Calculated properties

HSEsol gives KNa2Cl3 in No. 71 (uniaxial strain ε = +1% along [100]) a calculated E_gap of 6.3 eV.